Calculated properties

According to rMS-RPBEl, hexagonal AlHg2 (space group P63mc, #186) has an electronic DOS in a window of about ±0.2 eV centered on the Fermi energy of 0.365 states/eV per atom.

At the DFT (PBEsol) level, orthorhombic ordered Ga0.75Al0.25Sb0.5As0.5 (space group Pmm2, #25) (remark: doubtful: the gap is so narrow that the bands may be crossed or inverted) shows a theoretical energy band gap of 0.1 eV.